DFT results

Formula  Case  Method  Remark  C_Q (e²qQ/h) of ¹⁷O [MHz]
a-InGaZnO₄ at a low density of 5.24 g/cm³  O atom (bonded to 2 In and 1 Ga; 2.99 Å from the defect) at an O vacancy (charge 0; the missing O was bonded to 2 In and 2 Zn; nearest metals In at 1.5 Å, Zn at 2.3 Å, In at 2.3 Å, Zn at 3.3 Å and Ga at 3.4 Å)  LAK on r²SCAN geometries  such values missed their lab check; a learned potential made the glass  4.95
amorphous In-Ga-Zn-O (In:Ga:Zn = 2:1:1)  O atom (bonded to 2 Ga and 2 Zn; 2.90 Å from the defect) at an O vacancy (charge 0; the missing O was bonded to 1 Ga and 2 Zn; nearest metals Ga at 1.6 Å, Zn at 1.6 Å, Zn at 2.8 Å, Zn at 3.0 Å and Zn at 3.3 Å)  HSE06 on r²SCAN geometries  such values missed their lab check; a learned potential made the glass  -2.47
amorphous In-Zn-O with In:Zn = 5:1  O atom (bonded to 4 In; 2.84 Å from the defect) at interstitial H (charge +1; as a hydroxyl; nearest metals Zn at 2.6 Å, In at 2.7 Å, Zn at 2.8 Å, In at 2.9 Å and In at 3.2 Å)  HSE06 on r²SCAN geometries  such values missed their lab check; a learned potential made the glass  -2.37